## defective WZ Zn0.67Mg0.33O with an uncompensated vacancy fraction of 4.17% on the O sublattice, cell and ions relaxed to zero stress, single Zn32Mg16O46 SQS cell
r2SCAN+rVV10 results
remark: not checked against measurements
cell length a: 3.221 angstrom
cell parameter c: 5.107 angstrom

## Si-I, (F_i–Zn_Si) defect complex, charge -1, atom: F with 1 Si at 1.63 Å and 1 Zn at 2.06 Å, part of the defect
PBEsol ΔSCF on r2SCAN geometries results
remark: such values missed their lab check, which had only other elements; one k-point can split like atoms by about 0.3 eV
F 1s XPS chemical shift vs. interstitial F (q = +1): -2.16 eV

## amorphous 1:2:1 indium-gallium-zinc oxide, O atom (bonded to 1 In, 1 Ga and 1 Zn; 3.22 Å from the defect) at an O vacancy (charge +2; the missing O was bonded to 1 In, 2 Ga and 1 Zn; nearest metals Ga at 2.4 Å, Zn at 2.5 Å, In at 2.5 Å, Ga at 2.8 Å and Ga at 3.6 Å)
r²SCAN results
remark: such values missed their lab check; a learned potential made the glass
¹⁷O quadrupole coupling constant (C_Q): 4.91 MHz
EFG asymmetry parameter η: 0.80

## gas-phase dissociation MeCN → CN + CH3, parent molecule: acetonitrile
ωB97M-V//ωB97X-D3(BJ) results
remark: not checked against measurements
bond cleavage energy at 0 K: 5.54 eV